otherwise hydrogen-terminated Si(001) 2x1 surface, reaction Si2H5* → SiH* + SiH4(g) (elimination from an adsorbed fragment; the group's SiH3 leaves with one of its own H atoms) at the two atoms of one dimer (Si-Si2H5 and Si-H), slab model with a 2.36 nm² lateral cell
functional: RPBE//r²SCAN+rVV10
remark: not checked against measurements
energy barrier: 1.95 eV
reverse activation energy from the adsorbed products: -0.04 eV
max(Ej − Ei) over all states i and later states j of the reaction path, including the desorbed state: 1.98 eV

a-SiO₂ with a surface OH coverage of 4.1 per nm², reaction SiMe3(NHSiMe3) → hmds* + H* (by N-H scission, opening one of the surface's Si-O bonds; SiMe3(NHSiMe3) = hexamethyldisilazane), 1.45 nm² of surface per supercell
functional: ωB97M-V//r²SCAN+rVV10
remark: r2SCAN+rVV10 missed its lab check on barriers; one patch of a glass that a learned potential made; the adsorbed and transition states count from slightly different forms of the surface; the slab has a lower form
activation barrier from the adsorbed state: 1.19 eV